Computed values

- amorphous InGaZnO4 of low density (5.24 g/cm³), Zn atom (with a share of the trapped electrons; neighbours O at 1.99, 2.03 and 2.12 Å; nearest metal Ga at 2.46 Å; 4.63 Å from the defect) at interstitial H (charge -1; as a hydroxyl; nearest metals In at 2.6 Å, In at 2.6 Å, Ga at 2.7 Å, Ga at 2.8 Å and In at 2.8 Å): r²SCAN (remark: not checked against measurements; a learned potential made the glass; metals trap two of the electrons, and in HSE06 such forms are almost never as stable as charge +1; without the cell's charged background, about 0.2 eV higher per unit of positive charge; with the core hole its sign may differ) ΔE_B(Zn 1s, initial state) with respect to the pristine-film Zn average 0.52 eV, Zn 1s BE shift (initial state only, same atom, defective minus pristine) 0.24 eV